Simulation summary

[rev-vdW-DF2] adlayer of N(CH3)2 on Al-terminated D023-ZrAl3(110), slab cell with a surface area of 1.47 nm² (remark: not checked against measurements; the surface itself rearranges; may be far too high, as forms that rebuild the surface were set aside): mean formation energy per adsorbate (6.8 per nm², against CH4(g), NH3(g) and H2(g)) = 1.72 eV
[r2SCAN+rVV10//rev-vdW-DF2] CH3O* on Si/Ti-terminated Ti5Si3(0001), slab cell with a surface area of 1.44 nm² (remark: not checked against measurements; run without spin, with rev-vdW-DF2's change with spin added; the program warned about an electronic state): mean formation energy per adsorbate (0.7 per nm², against CH4(g), H2O(g) and H2(g)) = -1.48 eV, mean formation energy per adsorbate (2.8 per nm², against CH4(g), H2O(g) and H2(g)) = -1.13 eV, mean formation energy per adsorbate (3.5 per nm², against CH4(g), H2O(g) and H2(g)) = -0.94 eV, mean formation energy per adsorbate (4.2 per nm², against CH4(g), H2O(g) and H2(g)) = -0.81 eV, mean formation energy per adsorbate (5.6 per nm², against CH4(g), H2O(g) and H2(g)) = -0.63 eV
[rev-vdW-DF2] adlayer of Me-amd on Al-terminated Ni2Al3(10-11), 1.21 nm² cell, Me-amd: N,N'-dimethylacetamidinate (remark: not checked against measurements; a forced packing, past saturation): mean formation energy per adsorbate (5.0 per nm², against CH4(g), NH3(g) and H2(g)) = 3.73 eV
[optB88-vdW//rev-vdW-DF2] N,N'-dimethylacetamidinate (Me-amd) adlayer on Co/Si-terminated CoSi2(110), 1.62 nm² cell, Me-amd: N,N'-dimethylacetamidinate (remark: not checked against measurements; a forced packing, past saturation): mean formation energy per adsorbate (4.3 per nm², against CH4(g), NH3(g) and H2(g)) = 3.79 eV, mean formation energy per adsorbate (4.9 per nm², against CH4(g), NH3(g) and H2(g)) = 4.41 eV
[rev-vdW-DF2] θ-phase CuAl2(101) slab with Al/Cu-terminated face carrying an adlayer of Cl atoms, slab cell with a surface area of 1.41 nm² (remark: not checked against measurements; the surface itself rearranges; at best metastable in rev-vdW-DF2; lies above a mixture of thinner and denser layers in rev-vdW-DF2; may be far too high, as forms that rebuild the surface were set aside): mean formation energy per adsorbate (10.7 per nm², against Cl2(g)) = -1.96 eV
[RPBE//rev-vdW-DF2] Ir(100) with an adlayer of C atoms, slab cell with a surface area of 1.19 nm² (remark: the surface itself rearranges): mean formation energy per adsorbate (10.1 per nm², against CH4(g) and H2(g)) = 1.82 eV, mean formation energy per adsorbate (15.1 per nm², against CH4(g) and H2(g)) = 2.24 eV
[r2SCAN+rVV10//rev-vdW-DF2] Rh(100) with an adlayer of F atoms, slab cell with a surface area of 1.16 nm²: mean formation energy per adsorbate (17.2 per nm², against F2(g)) = -2.43 eV, mean formation energy per adsorbate (18.1 per nm², against F2(g)) = -2.30 eV
[r2SCAN+rVV10//rev-vdW-DF2] adlayer of Me-amd on Al/Cu-terminated η2-CuAl(001) (axes b < c < a), 1.23 nm² cell, Me-amd: N,N'-dimethylacetamidinate (remark: not checked against measurements; the surface itself rearranges; at best metastable in rev-vdW-DF2; may be far too high, as forms that rebuild the surface were set aside): mean formation energy per adsorbate (4.9 per nm², against CH4(g), NH3(g) and H2(g)) = 4.30 eV